tetragonal InGaTe2 (space group I4/mcm) (under biaxial strain of +2.4% in the (001) plane) was studied in CHGNet 0.3.0 (machine-learned potential), where its strain energy per atom equals 1.416 meV/atom and its mean biaxial stress (tension positive) equals 0.297 GPa. Within DFT (PBE), orthorhombic BaPbZr2O6 (space group Pmm2) (shear strain of +6.75% between the [001] and [100] directions) is found to have a strain energy per atom of 11.54 meV/atom and a σ_shear of 3.811 GPa. cubic InGa3Sb4 (space group P-43m) (biaxially strained by -2.25% in the (111) plane, cell otherwise fixed) was studied in optB88-vdW (remark: doubtful: it includes the strain energy of another functional's geometry), where its strain energy per atom equals 10.80 meV/atom. CaF2-type NiSi2 (under biaxial strain of +2.4% in the (001) plane) was studied in GFN1-xTB (tight binding), where its strain energy per atom equals 0.719 meV/atom and its mean biaxial stress (tension positive) equals 0.489 GPa. Within MACE-MPA-0 (machine-learned potential), tetragonal Mn2Fe2Co10NiPd (space group I4/mmm) (under biaxial strain of -1% in the (001) plane) is found to have a strain energy per atom of 0.944 meV/atom and a mean biaxial stress (tension positive) of -1.335 GPa. monoclinic SnGeSi2O8 (space group C2) (under biaxial strain of +1.5% in the (001) plane) was studied in r2SCAN meta-GGA, where its strain energy per atom equals 0.829 meV/atom and its mean biaxial stress (tension positive) equals 0.578 GPa. Within PBE+D3, tetragonal NaZnP (space group P4/nmm) (+3% uniaxial deformation along [001]) is found to have a strain energy per atom of 3.350 meV/atom and a longitudinal stress in uniaxial tension (+) or compression (−) of 2.089 GPa. Within PET-OMat-S (machine-learned potential), α-Ti3AlC2 (under biaxial strain of -0.75% in the (0001) plane) is found to have a strain energy per atom of 1.710 meV/atom and a mean biaxial stress (tension positive) of -2.903 GPa. monoclinic Cu2SnS3 (biaxially strained by +1.6% in the (100) plane, cell otherwise fixed) was studied in DFT (PBEsol), where its strain energy per atom equals 5.049 meV/atom and its mean biaxial stress (tension positive) equals 2.701 GPa. Within SevenNet-0+D3(BJ) (machine-learned potential), monoclinic In4S3Se3 (space group P2/m) (biaxially strained by +3% in the (001) plane, cell otherwise fixed) is found to have a strain energy per atom of 15.32 meV/atom and a mean biaxial stress (tension positive) of 3.198 GPa. trigonal AgCu (space group P3m1) (under biaxial strain of -1.5% in the (11-20) plane) was studied in r2SCAN meta-GGA (remark: doubtful), where its strain energy per atom equals 3.311 meV/atom. Within r2SCAN meta-GGA, orthorhombic NbWSi4 (space group Amm2) (under biaxial strain of +1.2% in the (010) plane) (remark: doubtful) is found to have a strain energy per atom of 4.235 meV/atom. rhombohedral NiZnTi2O6 (space group R3) (ε = -3% along [1-100], all other strain components zero) was studied in SevenNet-0 (machine-learned potential), where its strain energy per atom equals 8.028 meV/atom and its longitudinal stress in uniaxial tension (+) or compression (−) equals -8.287 GPa. alpha-Co (under biaxial strain of +0.8% in the (0001) plane) was studied in PET-OMat-S (machine-learned potential), where its strain energy per atom equals 1.540 meV/atom and its mean biaxial stress (tension positive) equals 2.834 GPa. trigonal CuGaS2 (space group P3m1) (under biaxial strain of -3% in the (0001) plane) was studied in DFT (PBEsol), where its strain energy per atom equals 18.08 meV/atom. monoclinic Hf3ZrN4 (space group C2/m) (+1% uniaxial deformation along [001]) was studied in PET-OMat-S (machine-learned potential), where its strain energy per atom equals 1.039 meV/atom and its longitudinal stress in uniaxial tension (+) or compression (−) equals 2.849 GPa. Within GFN1-xTB (tight binding), Sn2GeSi5 (space group R3m) (-1% biaxial strain in the (100) plane) is found to have a strain energy per atom of 1.994 meV/atom and a mean biaxial stress (tension positive) of -1.291 GPa. monoclinic Ge13Si3 (space group Cm) (-1% uniaxial deformation along [010]) was studied in DFT (PBE), where its strain energy per atom equals 0.945 meV/atom and its longitudinal stress in uniaxial tension (+) or compression (−) equals -1.266 GPa. tetragonal CaMnSi (space group P4/nmm) (-0.75% uniaxial deformation along [001]) was studied in MACE-MPA-0 (machine-learned potential) (remark: doubtful: it relaxed to a cell whose proportions differ from the given one's by over 8%), where its strain energy per atom equals 0.075 meV/atom and its longitudinal stress in uniaxial tension (+) or compression (−) equals -0.166 GPa. Within PET-MAD-S 1.6 (machine-learned potential), trigonal HfSiC2 (space group P3m1) (under biaxial strain of +3% in the (0001) plane) is found to have a strain energy per atom of 25.79 meV/atom and a mean biaxial stress (tension positive) of 9.820 GPa. Within GFN1-xTB (tight binding), graphite (C) (space group P63/mmc) (-1.6% biaxial strain in the (0001) plane) is found to have a strain energy per atom of 21.55 meV/atom and a mean biaxial stress (tension positive) of -26.14 GPa. monoclinic InGaPAs (space group Pm) (under biaxial strain of -3% in the (100) plane) was studied in DFT (PBEsol), where its strain energy per atom equals 21.22 meV/atom and its mean biaxial stress (tension positive) equals -4.828 GPa. Within RPBE, orthorhombic Li2PdO2 (space group Immm) (under biaxial strain of +3% in the (100) plane) is found to have a strain energy per atom of 8.880 meV/atom and a mean biaxial stress (tension positive) of 4.064 GPa. orthorhombic Cd3HgS2Se2 (space group Pmm2) (under biaxial strain of +1.5% in the (100) plane) was studied in MACE-MPA-0 (machine-learned potential), where its strain energy per atom equals 2.769 meV/atom and its mean biaxial stress (tension positive) equals 1.039 GPa. half-Heusler HfNiSn (space group F-43m) (-1.5% uniaxial deformation along [111]) was studied in PET-MAD-S 1.6 (machine-learned potential), where its strain energy per atom equals 2.452 meV/atom and its longitudinal stress in uniaxial tension (+) or compression (−) equals -2.830 GPa. Within PET-OMat-S (machine-learned potential), monoclinic Co2AgPd (space group P2/m) (ε = +1% along [001], all other strain components zero) is found to have a strain energy per atom of 1.026 meV/atom and a longitudinal stress in uniaxial tension (+) or compression (−) of 2.341 GPa. Zr3GeO8 (space group I-42m) (+1.6% biaxial strain in the (001) plane) was studied in DFT (PBEsol), where its strain energy per atom equals 7.983 meV/atom and its mean biaxial stress (tension positive) equals 7.575 GPa. Within CHGNet 0.3.0 (machine-learned potential), In2GaScN4 (space group I-4) (+2.4% biaxial strain in the (100) plane) is found to have a strain energy per atom of 3.404 meV/atom and a mean biaxial stress (tension positive) of 1.618 GPa. tetragonal HgZnAl6 (space group P4/mmm) (under biaxial strain of +2.4% in the (110) plane) was studied in PET-OMat-S (machine-learned potential), where its strain energy per atom equals 2.944 meV/atom and its mean biaxial stress (tension positive) equals 1.181 GPa. 3C-AlN (+0.8% uniaxial deformation along [111]) was studied in DFT (PBE), where its strain energy per atom equals 0.847 meV/atom and its longitudinal stress in uniaxial tension (+) or compression (−) equals 3.238 GPa. tetragonal Ba2TiSnO6 (space group P4/mmm) (under biaxial strain of +0.8% in the (100) plane) was studied in DFT (PBEsol), where its strain energy per atom equals 1.549 meV/atom and its mean biaxial stress (tension positive) equals 2.519 GPa. Within PET-MAD-S 1.6 (machine-learned potential), hexagonal TaNbC2 (space group P-6m2) (under biaxial strain of -0.75% in the (0001) plane) is found to have a strain energy per atom of 1.911 meV/atom and a mean biaxial stress (tension positive) of -3.548 GPa.